Calculated properties

cubic Laves phase Co$_2$Nb; r2SCAN-L; electronic DOS in a window of about ±0.2 eV centered on the Fermi energy: 1.595 states/eV per atom
CoPd$_3$ in P4/mmm, #123, +1% equibiaxial strain in (001); SOGGA; electronic DOS in a window of about ±0.2 eV centered on the Fermi energy: 1.042 states/eV per atom; average band velocity magnitude at E$_F$: 3.448 10⁵ m/s; spin polarization near the Fermi level: -55.38 %; largest local magnetic moment (spin contribution): 2.043 μ_B; half-trace of the in-plane stress tensor (compression negative): 2.065 GPa [measured: unstrained CoPd3 (phase not stated): ordered moment = 2 μB (for Co, neutron diffraction)]
N$_3$Ti$_2$W$_2$ in I4/mmm, #139; r2SCAN+SOC; electronic DOS in a window of about ±0.2 eV centered on the Fermi energy: 0.337 states/eV per atom
CoCu2Sn2 in P-6m2; HSE06; electronic DOS in a window of about ±0.2 eV centered on the Fermi energy: 0.315 states/eV per atom
AuCuLa$_2$ in Amm2, #38, in the La$_2$PtAu lattice; PBEsol; electronic DOS in a window of about ±0.2 eV centered on the Fermi energy: 0.906 states/eV per atom; average band velocity magnitude at E$_F$: 3.026 10⁵ m/s; directionally averaged bare plasma frequency: 3.257 eV; orientationally averaged ρλ figure of merit: 17.59 10⁻¹⁶ Ω m²
AuNi$_4$ in R$\bar{3}$m, #166; PBEsol; electronic DOS in a window of about ±0.2 eV centered on the Fermi energy: 1.537 states/eV per atom; spin polarization near the Fermi level: -76.00 %; largest local magnetic moment (spin contribution): 0.685 μ_B
YCoC2 in Amm2; N12-SX; electronic DOS in a window of about ±0.2 eV centered on the Fermi energy: 0.175 states/eV per atom; average band velocity magnitude at E$_F$: 3.234 10⁵ m/s
purple plague (AuAl$_2$), -1.5% equibiaxial strain in (111); HSE06; electronic DOS in a window of about ±0.2 eV centered on the Fermi energy: 0.263 states/eV per atom; average band velocity magnitude at E$_F$: 12.09 10⁵ m/s; E(ε) − E(0): 3.322 meV/atom; half-trace of the in-plane stress tensor (compression negative): -2.236 GPa
CInTi$_2$ in P6$_3$/mmc, #194, +1.2% equibiaxial strain in (10$\bar{1}$0); r2SCAN; electronic DOS in a window of about ±0.2 eV centered on the Fermi energy: 0.297 states/eV per atom; E(ε) − E(0): 4.089 meV/atom; half-trace of the in-plane stress tensor (compression negative): 3.579 GPa
aluminum in P6/mmm, #191; HSE06; electronic DOS in a window of about ±0.2 eV centered on the Fermi energy: 0.406 states/eV per atom; average band velocity magnitude at E$_F$: 14.45 10⁵ m/s
Al$_2$NiPt in Fm$\bar{3}$m, #225; LDA; electronic DOS in a window of about ±0.2 eV centered on the Fermi energy: 0.373 states/eV per atom; average band velocity magnitude at E$_F$: 8.172 10⁵ m/s
S$_4$Te$_2$Zr$_3$ in P$\bar{3}$m1, #164; LDA (VWN); electronic DOS in a window of about ±0.2 eV centered on the Fermi energy: 0.282 states/eV per atom